compound, symmetry, case, functional, remark, result
the Σ13 (431)[-111] symmetric tilt grain boundary in fcc Ir, -, -, PBEsol + Landauer transport, the same calculation in r2SCAN missed its lab check, specific resistance 0.624 fΩ m²; mean electron reflection probability 55.8 %; Landauer conductance per area 0.8953 ×10¹⁵ S/m²
α-Al2O3, R-3c, "C migration by the interstitial mechanism, path: the lowest for long-range travel, charge -2", HSE06, not checked against measurements, migration barrier 2.09 eV; migration volume (positive if pressure raises the barrier) 3.4 Å³; slope of the migration barrier with tensile biaxial strain in the (001) plane 35 meV/%; slope of the migration barrier with tensile strain under uniaxial stress along [100] (minimum over orientations) -84 meV/%; slope of the migration barrier with tensile strain under uniaxial stress along [100] (maximum over orientations) 101 meV/%
amorphous InGaZnO4 (cooled at 270 K/ps), -, nearest metal to an H on metal at an O vacancy holding two H (charge +2), LAK ΔSCF on r2SCAN geometries, "not checked against measurements; a learned potential made the glass; without the cell's charged background, about 0.2 eV higher per unit of positive charge; some sites include a lasting rearrangement of the glass", "core-level Ga 2p binding-energy shift (relative to its element's mean in the defect-free film, mean over 5 sites where that is Ga) 0.42 eV; core-level Ga 2p binding-energy shift (relative to its element's mean in the defect-free film, lowest of 5 sites where that is Ga) 0.18 eV; core-level Ga 2p binding-energy shift (relative to its element's mean in the defect-free film, highest of 5 sites where that is Ga) 0.67 eV"
otherwise clean Ge(001)-2×1 in which the first atom's dimer partner is one Sn atom, -, "reaction Cl* + H* → HCl(g) (recombinative desorption) at neighbouring atoms of two dimers in one row (Ge-Cl and Ge-H), 2.56 nm² simulation cell", r2SCAN+rVV10, -, zero-point correction to the activation barrier -0.07 eV; zero-point correction to the reaction energy (to the separated products) -0.05 eV
"In-Ga-Zn oxide (amorphous, 3:1:1 metal atomic ratio)", -, "O atom (neighbours In at 2.12 Å (which has 6 O), In at 2.19 Å (5 O), In at 2.20 Å (6 O), In at 2.25 Å (6 O)), pristine structure from quench run 3", r²SCAN, not checked against measurements; a learned potential made the glass, initial-state O 1s binding-energy shift (relative to its element's mean in the defect-free film) 0.08 eV
methylated amorphous SiO2 with 2.8 × 10¹⁴ Si-CH3/cm² and 1.4 × 10¹⁴ OH/cm² (SiOCH model), -, "reaction [C8H17O3P]H* + RuO4 → [C8H17O3P]ORuO2(OH)* at a full inhibitor layer of octylphosphonic acid (bound by OctPO3H2 + OH* → PC8H18O3* + H2O; 0.7 per nm²), surface cell area 1.45 nm², p = 10 Pa", transition-state theory on rev-vdW-DF2//r2SCAN+rVV10, not checked against measurements; one patch of a glass that a learned potential made; the slab may have a lower form; with estimated vibrations, "log10 of the net rate per site in s⁻¹, ignoring competing reactions (150 °C) -5.2; log10 of the net rate per site in s⁻¹, ignoring competing reactions (250 °C) -4.1; log10 of the net rate per site in s⁻¹, ignoring competing reactions (350 °C) -3.7"
antipolar Pbca-Hf0.5Zr0.5O2 with 18.8% of the host cations replaced by lutetium and 4.69% of the oxygen sites left vacant to compensate, -, "0 GPa, Hf13Zr13Lu6O61 quasirandom supercell, single configuration", r2SCAN+rVV10, not checked against measurements; a more distorted form of the stress-free antipolar phase is lower, shortest edge of the pseudocubic cell 5.094 Å; middle edge of the pseudocubic cell 5.122 Å; longest edge of the pseudocubic cell 5.195 Å
bare NiAl(110), -, "C atom (bonded to 3 H and Al, and to Al of the surface) of intact adsorbed AlMe3, coverage 1.08 per nm²", RPBE ΔSCF on r2SCAN+rVV10 geometries, not checked against measurements, "core-level C 1s binding-energy shift (relative to C bonded to 3 H and Al in gaseous AlMe3, after adding the adsorbate-free surface's work function) -1.39 eV"
rock-salt ZrN, Fm-3m, "As on N's site next to a vacancy of N, in the lowest form on its migration path", RPBE, a rival form or path lies close; not checked against measurements, relaxation volume 16.0 Å³
Lu3Ru2Ge3, Cmcm, r2SCAN-optimized geometry with lattice parameters a < b < c, r2SCAN with spin–orbit coupling + Boltzmann transport with a constant mean free path, the same calculation in r2SCAN missed its lab check; so anisotropic that a polycrystal's value can lie far from the mean, apparent carrier density from the size of the mean Hall coefficient at 295 K 0.926 ×10²² cm⁻³; Hall mobility at 295 K per nm of mean free path 1.99 cm²/(V s)
gas-phase dissociative electron attachment e⁻ + InH2(tBu) → InH2 + tBu⁻, -, -, ωB97M-V//ωB97X-D3(BJ), not checked against measurements, thermochemical threshold energy at 0 K 2.35 eV
MgO, Fm-3m, "S on O's site, net spin 0 μB at charge +2 and 1 μB at charge +1", HSE06, one vibration describes it poorly; such values missed their lab check, "effective phonon energy (charge +2, along the +2/+1 configuration coordinate) 71 meV; Huang Rhys factor (charge +1, from the geometry of charge +2) 94; effective phonon energy (charge +1, along the +2/+1 configuration coordinate) 35 meV; emission width at 0 K (electron capture at charge +2) 0.87 eV"
gas-phase dissociation GeMe3(SiMe3) → GeMe2(SiMe3) + CH3, -, -, ωB97M-V//ωB97X-D3(BJ), not checked against measurements, bond dissociation energy at 0 K 3.27 eV
Si + Au system (two neutral atoms in free space), -, most stable electronic state found, scalar-relativistic r2SCAN, -, energy of the next electron configuration found above the lowest (0.25 Å apart) 0.64 eV; energy of the next electron configuration found above the lowest (0.35 Å apart) 0.21 eV; energy of the next electron configuration found above the lowest (0.5 Å apart) 0.57 eV; energy of the next electron configuration found above the lowest (0.7 Å apart) 0.59 eV; energy of the next electron configuration found above the lowest (0.8 Å apart) 0.51 eV; energy of the next electron configuration found above the lowest (1.1 Å apart) 0.51 eV
Rh, Fm-3m, "free-standing 1.71 nm thick (100) film, 9 atomic layers", PBEsol on rescaled r2SCAN geometries, not checked against measurements, excess energy over the bulk crystal (0 K) 0.277 eV/atom; excess energy per nominal surface area (0 K) 2.80 J/m²
"In-Ga-Zn oxide (amorphous, 3:1:2 metal atomic ratio)", -, "O atom (bonded to 2 In and 1 Zn; 2.79 Å from the defect) at an O vacancy holding one H (charge +1; as H on metal; the missing O was bonded to 1 In and 3 Zn; nearest metals Zn at 2.0 Å, In at 2.1 Å, Zn at 2.4 Å, Zn at 2.5 Å and Zn at 3.4 Å)", r²SCAN, "not checked against measurements; a learned potential made the glass; without the cell's charged background, about 0.2 eV higher per unit of positive charge; with the core hole its sign may differ", initial-state O 1s binding-energy shift (relative to its element's mean in the defect-free film) 0.15 eV; initial-state O 1s binding-energy shift (relative to the same atom without the defect) 0.11 eV